Computed values

MACE-MPA-0 (machine-learned potential) run on Ac4O4BrCl3 [I4mm] finished: shear modulus (Hill average) = 27.42 GPa, Young's modulus (Hill average) = 71.80 GPa, highest zone-centre vibration of the computed cell = 474.7 cm⁻¹, energy of mixing from AcOBr and AcOCl in the P4/nmm structure = 4.148 meV/atom, Poisson's ratio (Hill average) = 0.309, longitudinal speed of sound in a polycrystal = 3.716 km/s
HSE06 run on BiAcLi2RbSb [C2/m] finished: shear modulus (Hill average) = 18.95 GPa, Young's modulus (Hill average) = 44.99 GPa, energy of mixing from RbLi2AcBi2 and RbLi2AcSb2 in the P-3m1 structure = 0.809 meV/atom, Poisson's ratio (Hill average) = 0.187, longitudinal speed of sound in a polycrystal = 2.980 km/s, transverse speed of sound in a polycrystal = 1.849 km/s
PET-OMat-S (machine-learned potential) run on Ag2Au3 [I4/mmm] finished: shear modulus (Hill average) = 20.06 GPa, Young's modulus (Hill average) = 56.86 GPa, elastic constant C11 = 147.8 GPa, elastic constant C12 = 85.54 GPa, elastic constant C13 = 107.4 GPa, elastic constant C33 = 132.0 GPa
PET-OMat-S+D3(BJ) (machine-learned potential) run on Zr3S5Te [R3] finished: shear modulus (Hill average) = 25.54 GPa, Young's modulus (Hill average) = 61.44 GPa, elastic constant C11 = 117.2 GPa, elastic constant C12 = 21.17 GPa, elastic constant C13 = 9.43 GPa, elastic constant C33 = 39.85 GPa
PET-OMAD-S (machine-learned potential) run on AlRh5Mg2B2 [P4/mbm] finished: shear modulus (Hill average) = 94.81 GPa, Young's modulus (Hill average) = 242.6 GPa, elastic constant C11 = 296.5 GPa, elastic constant C12 = 123.3 GPa, elastic constant C13 = 114.3 GPa, elastic constant C33 = 359.3 GPa
MACE-MPA-0 (machine-learned potential) run on La2YNi [Pnma] finished: shear modulus (Hill average) = 17.41 GPa, Young's modulus (Hill average) = 44.79 GPa, Poisson's ratio (Hill average) = 0.286, longitudinal speed of sound in a polycrystal = 3.084 km/s, transverse speed of sound in a polycrystal = 1.687 km/s, elastic Debye temperature = 182.6 K
MACE-MPA-0 (machine-learned potential) run on TlLiSSe [I212121] finished: shear modulus (Hill average) = 12.94 GPa, Young's modulus (Hill average) = 33.51 GPa, Poisson's ratio (Hill average) = 0.295
MACE-MPA-0 (machine-learned potential) run on GaZn3Ir2Fe4Ru2Ti4 [Fmm2] finished: shear modulus (Hill average) = 78.14 GPa, Young's modulus (Hill average) = 204.6 GPa, highest zone-centre vibration of the computed cell = 238.7 cm⁻¹, energy of mixing from Ti2RuFe2IrGa2 and Ti2RuFe2IrZn2 in the P-4m2 structure = -0.650 meV/atom, Poisson's ratio (Hill average) = 0.309, longitudinal speed of sound in a polycrystal = 5.409 km/s
SevenNet-0 (machine-learned potential) run on BiCa4Sb3O14 [C2/m] finished: shear modulus (Hill average) = 71.72 GPa, Young's modulus (Hill average) = 180.9 GPa, highest zone-centre vibration of the computed cell = 741.4 cm⁻¹, energy of mixing from Ca2Bi2O7 and Ca2Sb2O7 in the Imma structure = 13.75 meV/atom, Poisson's ratio (Hill average) = 0.261, longitudinal speed of sound in a polycrystal = 6.454 km/s
PET-OMat-S (machine-learned potential) run on PtCoIr2 [P4mm] finished: shear modulus (Hill average) = 140.2 GPa, Young's modulus (Hill average) = 350.1 GPa, elastic constant C11 = 473.4 GPa, elastic constant C12 = 96.90 GPa, elastic constant C13 = 155.4 GPa, elastic constant C33 = 333.5 GPa
PET-OMAD-S+D3(BJ) (machine-learned potential) run on Mg3CdSeTe3 [Amm2] finished: shear modulus (Hill average) = 9.72 GPa, Young's modulus (Hill average) = 27.07 GPa, highest zone-centre vibration of the computed cell = 291.0 cm⁻¹, energy of mixing from Cd4SeTe3 and Mg4SeTe3 in the Amm2 structure = 13.57 meV/atom, Poisson's ratio (Hill average) = 0.392, longitudinal speed of sound in a polycrystal = 3.534 km/s
PET-MAD-S 1.6 (machine-learned potential) run on InHg2RbTe4 [I222] finished: shear modulus (Hill average) = 7.93 GPa, Young's modulus (Hill average) = 19.91 GPa, Poisson's ratio (Hill average) = 0.256, longitudinal speed of sound in a polycrystal = 2.039 km/s, transverse speed of sound in a polycrystal = 1.168 km/s, elastic Debye temperature = 113.2 K
PET-OMAD-S (machine-learned potential) run on Hg2Zn3SeS3Te [Pm] finished: shear modulus (Hill average) = 20.35 GPa, Young's modulus (Hill average) = 54.70 GPa, highest zone-centre vibration of the computed cell = 318.1 cm⁻¹, energy of mixing from Hg2Zn3Se4Te and Hg2Zn3S4Te in the R3m structure = -1.197 meV/atom, Poisson's ratio (Hill average) = 0.344, longitudinal speed of sound in a polycrystal = 3.699 km/s
r2SCAN run on Mn8Be6Si6O24SeS [P23] (remark: not the ground state) finished: shear modulus (Hill average) = 46.49 GPa, Young's modulus (Hill average) = 124.1 GPa, largest spin moment on one atom = 4.285 μB, energy of mixing from Be3Mn4Si3O12S and Be3Mn4Si3O12Se in the P-43n structure = 0.719 meV/atom, Poisson's ratio (Hill average) = 0.334, longitudinal speed of sound in a polycrystal = 7.461 km/s
MACE-MPA-0 (machine-learned potential) run on Ag6RbCsTe4 [C2/m] finished: shear modulus (Hill average) = 6.36 GPa, Young's modulus (Hill average) = 16.20 GPa, Poisson's ratio (Hill average) = 0.275, longitudinal speed of sound in a polycrystal = 2.054 km/s, transverse speed of sound in a polycrystal = 1.145 km/s, elastic Debye temperature = 111.7 K
EAM (force field) run on Al5AgTi4 [P4/mmm] finished: shear modulus (Hill average) = 22.34 GPa, Young's modulus (Hill average) = 60.74 GPa, elastic constant C11 = 135.9 GPa, elastic constant C12 = 45.59 GPa, elastic constant C13 = 58.65 GPa, elastic constant C33 = 75.09 GPa
PBEsol run on NbAlSc2O7 [Cm] finished: shear modulus (Hill average) = 47.89 GPa, Young's modulus (Hill average) = 128.6 GPa, Poisson's ratio (Hill average) = 0.343, longitudinal speed of sound in a polycrystal = 7.306 km/s, transverse speed of sound in a polycrystal = 3.573 km/s
HSE06 run on Cu3Sr2BaAs3 [R32] finished: shear modulus (Hill average) = 39.21 GPa, Young's modulus (Hill average) = 95.82 GPa, highest zone-centre vibration of the computed cell = 216.0 cm⁻¹, energy of mixing from SrCuAs and BaCuAs in the P-6m2 structure = 8.396 meV/atom, Poisson's ratio (Hill average) = 0.222, longitudinal speed of sound in a polycrystal = 4.392 km/s
PET-OMat-S (machine-learned potential) run on rock-salt ScP [Fm-3m] finished: shear modulus (Hill average) = 58.98 GPa, Young's modulus (Hill average) = 145.4 GPa, elastic constant C11 = 205.1 GPa, elastic constant C12 = 33.25 GPa, elastic constant C44 = 45.67 GPa, Poisson's ratio (Hill average) = 0.232
PET-OMat-S (machine-learned potential) run on Al6Rh5Ru [Immm] finished: shear modulus (Hill average) = 112.6 GPa, Young's modulus (Hill average) = 282.8 GPa, Poisson's ratio (Hill average) = 0.256, longitudinal speed of sound in a polycrystal = 6.553 km/s, transverse speed of sound in a polycrystal = 3.755 km/s, elastic Debye temperature = 522.0 K
PBEsol run on AlIn6P7 [R3m] finished: shear modulus (Hill average) = 33.66 GPa, Young's modulus (Hill average) = 86.89 GPa, elastic constant C11 = 120.9 GPa, elastic constant C12 = 46.78 GPa
PET-OMat-S (machine-learned potential) run on NbHfCS [P-6m2] finished: shear modulus (Hill average) = 116.5 GPa, Young's modulus (Hill average) = 288.4 GPa, elastic constant C11 = 321.5 GPa, elastic constant C12 = 102.7 GPa, elastic constant C13 = 119.2 GPa, elastic constant C33 = 324.5 GPa
PET-OMat-S (machine-learned potential) run on Al2Rh2Sr [P4/nmm] finished: shear modulus (Hill average) = 36.54 GPa, Young's modulus (Hill average) = 96.33 GPa, elastic constant C11 = 146.8 GPa, elastic constant C12 = 59.08 GPa, elastic constant C13 = 66.38 GPa, elastic constant C33 = 120.1 GPa
PET-MAD-S 1.6 (machine-learned potential) run on In2Au3Pd [C2/m] finished: shear modulus (Hill average) = 17.63 GPa, Young's modulus (Hill average) = 49.62 GPa, Poisson's ratio (Hill average) = 0.407, longitudinal speed of sound in a polycrystal = 2.862 km/s, transverse speed of sound in a polycrystal = 1.132 km/s, elastic Debye temperature = 144.0 K
SevenNet-0 (machine-learned potential) run on AlHf2N [R-3m] finished: shear modulus (Hill average) = 51.08 GPa, Young's modulus (Hill average) = 138.0 GPa, elastic constant C11 = 226.3 GPa, elastic constant C12 = 111.5 GPa, elastic constant C13 = 122.7 GPa, elastic constant C33 = 220.7 GPa
PET-OMat-S (machine-learned potential) run on ZnCd2S2Te [Cm] finished: shear modulus (Hill average) = 18.43 GPa, Young's modulus (Hill average) = 49.06 GPa, Poisson's ratio (Hill average) = 0.331, longitudinal speed of sound in a polycrystal = 3.843 km/s, transverse speed of sound in a polycrystal = 1.931 km/s, elastic Debye temperature = 214.9 K
SevenNet-l3i5 (machine-learned potential) run on Zn2HgMgSe2S2 [Cm] finished: shear modulus (Hill average) = 18.11 GPa, Young's modulus (Hill average) = 48.74 GPa, highest zone-centre vibration of the computed cell = 327.0 cm⁻¹, energy of mixing from MgHgZn2Se4 and MgHgZn2S4 in the Cm structure = -1.704 meV/atom, Poisson's ratio (Hill average) = 0.345, longitudinal speed of sound in a polycrystal = 3.942 km/s
PET-OMat-S (machine-learned potential) run on Co6W3Ta [P1] finished: shear modulus (Hill average) = 68.60 GPa, Young's modulus (Hill average) = 188.6 GPa, highest zone-centre vibration of the computed cell = 320.4 cm⁻¹, energy of mixing from Ta2Co3 and W2Co3 in the Fdd2 structure = -0.362 meV/atom, Poisson's ratio (Hill average) = 0.375, longitudinal speed of sound in a polycrystal = 4.933 km/s
HSE06 run on MgRb2I4 [I4/mmm] finished: shear modulus (Hill average) = 5.53 GPa, Young's modulus (Hill average) = 14.50 GPa, elastic constant C11 = 23.58 GPa, elastic constant C12 = 5.30 GPa, elastic constant C13 = 8.15 GPa, elastic constant C33 = 24.12 GPa
rVV10 run on Ni2Nb4S8TeSe3 [P1] finished: shear modulus (Hill average) = 20.05 GPa, Young's modulus (Hill average) = 51.77 GPa, highest zone-centre vibration of the computed cell = 364.7 cm⁻¹, energy of mixing from NiNb2S4Se2 and NiNb2S4Te2 in the C2/m structure = 0.517 meV/atom, Poisson's ratio (Hill average) = 0.291
PET-OMat-S+D3(BJ) (machine-learned potential) run on V2Se3SN6Cl4 [P1] finished: shear modulus (Hill average) = 10.26 GPa, Young's modulus (Hill average) = 25.63 GPa, highest zone-centre vibration of the computed cell = 986.2 cm⁻¹, energy of mixing from VS2N3Cl2 and VSe2N3Cl2 in the P-1 structure = -4.053 meV/atom, Poisson's ratio (Hill average) = 0.249
PBEsol run on CaSrBa2S4 [Cmmm] finished: shear modulus (Hill average) = 29.86 GPa, Young's modulus (Hill average) = 74.88 GPa, energy of mixing from Sr3CaS4 and Ba3CaS4 in the Cmmm structure = 39.08 meV/atom, Poisson's ratio (Hill average) = 0.254, longitudinal speed of sound in a polycrystal = 4.844 km/s, transverse speed of sound in a polycrystal = 2.783 km/s